Crystal & Space group & Case & Method & Remark & Result \\
\hline
monoclinic BaGe₂NbN₅ & P2₁/c, #14 & - & DFT (r2SCAN) & - & mass per unit volume 5.46 g/cc; signed distance to the hull of all other phases (positive above) 2 meV atom⁻¹; atomization energy per atom 5.17 eV/atom \\
triclinic Li₂(B₂H₇)(BH₄) & P1, #1 & - & DFT (r2SCAN) & - & cell volume per atom 8 Å³/atom \\
monoclinic HfSn₂O₆ & P2₁/c, #14 & - & r2SCAN+rVV10 & - & mass per unit volume 7.95 g/cc; signed distance to the hull of all other phases (positive above) 25 meV atom⁻¹; atomization energy per atom 5.98 eV/atom \\
chalcopyrite lithium indium selenide & - & - & the Wannier-Mott model (on r2SCAN's masses and permittivity) & by the Wannier-Mott model & calculated exciton binding energy E_b accounted for in the optical band gap 0.08 eV \\
orthorhombic FeCoAl₃ & Cmmm, #65 & - & DFT (r2SCAN) & - & maximum on-site magnetic moment 0.71 μB; magnetization 0.00 T; absolute DOS spin polarization at E_F 0.00 % \\
rhombohedral nickel sesquioxide & R-3c, #167 & double counting: following, bands: r2scan, kelvin: 600 & r2SCAN+DMFT at 600 K, paramagnetic & - & E_g (DMFT, paramagnetic) 0.0 eV; largest dynamically screened local magnetic moment along a single axis in the paramagnetic phase (DMFT) 0.68 μB; maximum instantaneous local moment along a single axis (DMFT) 1.41 μB \\
rhombohedral La₃AgO₅ & R3m, #160 & - & DFT (r2SCAN) & - & mass per unit volume 6.18 g/cc; signed distance to the hull of all other phases (positive above) 49 meV atom⁻¹; atomization energy per atom 6.27 eV/atom \\
Sc2SnGe & P21/m & - & DFT (r2SCAN) & - & cell volume per atom 21 Å³/atom \\
cubic Bi₂Mg₉Te₆ & I2₁3, #199 & - & hybrid DFT (HSE06) & - & calculated minimum direct energy gap 2.00 eV \\
tetragonal Y₂MnFeCo₂Si₄ & P-4m2, #115 & - & DFT (r2SCAN) & - & cell volume per atom 15 Å³/atom \\
monoclinic Fe₁₁O₁₆ & Cc, #9 & - & r2SCAN+U & - & energy of the lowest non-altermagnetic order relative to the lowest altermagnetic order -56.8 meV per magnetic atom \\
trigonal Lu₂Mn₂O₅ & P-3m1, #164 & - & r2SCAN+U & - & heat of formation -3.0 eV/atom \\
monoclinic TlGeSe₃ & Cc, #9 & - & r2SCAN+rVV10 & - & cell volume per atom 29 Å³/atom \\
triclinic Si₃BP₅ & P1, #1 & - & r2SCAN+rVV10 & - & magnetic moment per atom 0.0 μB per atom \\
tetragonal Mn₆GeSi & P4/mmm, #123 & - & DFT (r2SCAN) & - & maximum on-site magnetic moment 3.55 μB; magnetization 0.26 T; absolute DOS spin polarization at E_F 70 %; energy of the lowest non-ferromagnetic order relative to the ferromagnetic state -193 meV per magnetic atom \\
trigonal CoFeNb₂Te₄ & P3m1, #156 & - & DFT (r2SCAN) & - & cell volume per atom 25 Å³/atom \\
orthorhombic PdTa₂O₇ & Cmmm, #65 & - & r2SCAN+rVV10 & - & maximum on-site magnetic moment 0.83 μB; magnetization 0.00 T; absolute DOS spin polarization at E_F 0.00 %; energy of the lowest non-ferromagnetic order relative to the ferromagnetic state -6 meV per magnetic atom \\
cubic Cu₃O₄ & Fm-3m, #225 & - & DFT (r2SCAN) & - & cell volume per atom 12 Å³/atom \\
orthorhombic Mn₂IrAl & Pnma, #62 & - & DFT (r2SCAN) & - & maximum on-site magnetic moment 3.60 μB; magnetization 0.02 T; absolute DOS spin polarization at E_F 15 %; energy of the lowest non-ferromagnetic order relative to the ferromagnetic state -169 meV per magnetic atom \\
orthorhombic Co₂HfSnO₆ & Pna2₁, #33 & - & r2SCAN+U+rVV10 & - & mass per unit volume 7.13 g/cc; signed distance to the hull of all other phases (positive above) 76 meV atom⁻¹ \\
Zn2NI & Pnma & - & hybrid DFT (HSE06) & - & calculated minimum direct energy gap 3.05 eV \\
monoclinic BaCoPtO₄ & Cm, #8 & - & r2SCAN+U & - & cell volume per atom 14 Å³/atom \\
BaZrSnO5 & Imm2 & - & DFT (r2SCAN) & - & mass per unit volume 6.26 g/cc; signed distance to the hull of all other phases (positive above) 51 meV atom⁻¹; atomization energy per atom 6.06 eV/atom \\
trigonal ZnAlN & P3m1, #156 & - & DFT (r2SCAN) & - & mass per unit volume 4.79 g/cc; signed distance to the hull of all other phases (positive above) 62 meV atom⁻¹; atomization energy per atom 4.31 eV/atom; density of states at the Fermi energy 0.11 per eV per atom \\